Compound & Space group & Case & Method & Remark & Result \\
\hline
clean Ru(0001) & - & reaction [C6H15O3Si]* + Ru(EtCp)2 → EtCp* + [C6H15O3Si]Ru(EtCp)* (Ru(EtCp)2 = bis(ethylcyclopentadienyl)ruthenium) at a full inhibitor layer of trimethoxy(propyl)silane (bound by Si(nPr)(OMe)3 → SiC6H15O3* + ½ H2; 1.9 per nm²), 10 Pa gas pressure, 1.57 nm² cell & transition-state theory on r²SCAN+rVV10 & not checked against measurements; a higher saddle may lie on the way; the product can fall back, so it assumes a further step that takes 1 s; with estimated vibrations & log10 of the site-normalised net rate (s⁻¹) at 150 °C, parallel reactions not considered -36.6; log10 of the site-normalised net rate (s⁻¹) at 250 °C, parallel reactions not considered -32.5; log10 of the site-normalised net rate (s⁻¹) at 350 °C, parallel reactions not considered -29.6 \\
gas-phase reaction SiCl(CH3)3 → Si(CH2)(CH3)2 + HCl & - & - & PBE0-D3(BJ) & not checked against measurements & 298 K enthalpy of reaction 329.5 kJ/mol; reaction entropy at 298 K and 1 bar 150 J/(mol K) \\
protonolysis reaction MoOCl₄(g) + CH₃OH(g) → MoO(CH₃O)Cl₃(g) + HCl(g) & - & - & PBE0-D3(BJ)//ωB97X-D3(BJ) & the same calculation in ωB97M-V missed its lab check on transition metals' reaction enthalpies & H(products) − H(reactants) at 298 K -33.7 kJ/mol \\
gas-phase reaction BiH2Me → BiH2 + Me & - & - & a collision-limit estimate on CCSD(T)//PBE0-D3(BJ) & not checked against measurements & log10 of an upper bound on the high-pressure rate constant in s⁻¹ at 200 °C -5.0; log10 of an upper bound on the high-pressure rate constant in s⁻¹ at 300 °C -1.1; log10 of an upper bound on the high-pressure rate constant in s⁻¹ at 400 °C 1.7 \\
B-doped wurtzite AlN with B on 25% of cation sites, confined to alternate (0001) planes & - & Al₃₆B₁₂N₄₈ supercell, cell shape and volume relaxed to zero stress & GGA-PBEsol & the same calculation in r2SCAN+rVV10 missed its lab check & kt2 (electromechanical coupling) 6.6 % \\
fluorinated wurtzite ZnO(10-10), with 11.9 F per nm² & - & band of the antisymmetric Zn-F stretch of F bonded to three Zn (mixed with the skeletal bend at Zn bonded to four F and O; skeletal bend at Zn bonded to two F and two O; 12 modes per cell), 1.3 nm² supercell & rev-vdW-DF2 & such values missed their lab check in r2SCAN+rVV10; less sure, as it couples to atoms that were held & intensity-weighted mean harmonic frequency 358 1/cm \\
Si(100)-(2×1) slab fully H-capped at the dimers, one H per dimer atom & - & etch step (*Si)2(*SiH)SiF + HCl(g) → (*Si)2SiClF + *SiH2 (HCl breaking the Si-Si dimer bond), surface unit cell of 1.18 nm² & ωB97M-V//r²SCAN+rVV10 & r2SCAN+rVV10 missed its lab check on barriers & activation barrier relative to the adsorbed state 1.57 eV; E_TS relative to the separated reactants 1.33 eV; E_b,rev 2.55 eV; maximum energy climb along the reaction path, from any state to a later one 1.57 eV \\
alpha-Al₂O₃ & R3̄c & hydrogen in an interstitial position, each chemical potential set to the energy per atom of the pure element & rev-vdW-DF2 with HSE06 band edges & not checked against measurements & defect formation energy E^f for a mid-gap Fermi level 1.81 eV; ground-state defect charge for E_F − E_V = E_g/2 1 e \\
bare (001) surface of monoclinic HfO₂ & - & O atom (in O2; bonded to O, and to 2 Hf of the surface; O-O 1.40 Å, O-surface Hf 2.19 to 2.30 Å) of reacted O3 (split into O2 (on Hf) and O (on Hf and O)), coverage = 0.95/nm2 & HSE06 ΔSCF on r²SCAN+rVV10 geometries & its lab check passed, but had no case like this; the surface is metastable, as it has a lower form; other products may be lower; less sure, as electrons probably drifted into a level that the hole pulls down & O 1s binding energy (referenced to the vacuum level of the adsorbate-free surface, calibrated to one measured line) 538.34 eV; O 1s binding energy shift relative to the substrate peak 2.30 eV \\
bimolecular gas-phase exchange SiBr₄ + Al(CH₃)₃ → SiBr₃CH₃ + Al(CH₃)₂Br & - & - & PBE0-D3(BJ)//ωB97X-D3(BJ) & not checked against measurements & H(products) − H(reactants) at 298 K -110.7 kJ/mol \\
Si(001)-(2×1)-H surface & - & reaction SiH3(g) + H* → SiH4(g) (abstraction by a radical) at a surface Ge atom next to Si, surface cell area 2.36 nm² & r²SCAN+rVV10 & not checked against measurements & reaction energy with both reactants and products at infinite separation -0.78 eV; reaction energy to the adsorbed product state, referenced to the separated reactants, before desorption -0.99 eV; product desorption energy 0.22 eV \\
bare W(110) & - & HfCl4 adsorbed on a full inhibitor layer of 3-hexyne (bound by hexyne → C6H9* + ½ H2; 3.4 per nm²), less one molecule per cell,, 1.48 nm² cell & transition-state theory on rev-vdW-DF2//r²SCAN+rVV10 & not checked against measurements; with estimated vibrations & Arrhenius activation energy of molecular desorption at 250 °C 0.41 eV; log10 of the rate coefficient for molecular desorption in s⁻¹ at 150 °C 11.5; log10 of the rate coefficient for molecular desorption in s⁻¹ at 250 °C 12.5 \\
clean TiN(100) & - & inhibitor layer of butanoic acid (bound by nPrCOOH → C4H7O2* + ½ H2), 1.78 nm² surface unit cell & r²SCAN+rVV10 & this method missed its lab check on layers' densities and losses; its electronic state is in doubt & reaction energy per newly adsorbed molecule as the surface density rises from 0 to 0.6 molecules/nm² -2.63 eV; reaction energy per newly adsorbed molecule as the surface density rises from 0.6 to 1.1 molecules/nm² -2.71 eV; reaction energy per newly adsorbed molecule as the surface density rises from 1.1 to 1.7 molecules/nm² -2.72 eV; reaction energy per newly adsorbed molecule as the surface density rises from 1.7 to 2.2 molecules/nm² -2.74 eV; reaction energy per newly adsorbed molecule as the surface density rises from 2.2 to 3.4 molecules/nm² -2.78 eV; reaction energy per newly adsorbed molecule as the surface density rises from 3.4 to 3.9 molecules/nm² -2.57 eV \\
monoclinic ZrO2 & P21/c & interstitial N, charge 0, spin 1/2, about C1 symmetry, nucleus: O with 4 Zr at 2.17 to 2.29 Å, 2.77 Å from the atom with the most spin & PBEsol on HSE06 geometries & this charge is never the stable one & ¹⁷O A_iso -13.3 MHz; anisotropic part b of the ¹⁷O hyperfine interaction (A∥ = a_iso + 2b) -5.47 MHz; e²qQ/h for ¹⁷O -0.81 MHz; Voronoi spin population of the atom 0.036 electrons \\
Si₃N₄(0001) (β phase) covered by NH₂ at 6.0 per nm² and NH at 6.0 per nm² & - & etch step (*N)Si(OH)3 + HCOOH(g) → *NH + Si(OCHO)(OH)3(g) (HCOOH breaking the last Si-N back bond; once the site has reacted with 2 H2O), surface unit cell of 1.50 nm² & ωB97M-V//r²SCAN+rVV10 & not checked against measurements & E_ads of the reactant prior to reaction (more negative = stronger binding) -0.82 eV; energy of the separated products relative to the separated reactants 0.04 eV; reaction energy to the adsorbed products, referenced to the separated reactants, excluding desorption -1.15 eV; E_des of the gaseous product 1.19 eV \\
(11-23) twin boundary in WC-type WC & - & - & PBEsol + Landauer transport & the same calculation in r2SCAN missed its lab check on pure metals' clean boundaries & AR 8.93 fΩ m²; mean electron reflection probability 72.2 %; Landauer conductance per unit area 0.08083 ×10¹⁵ S/m² \\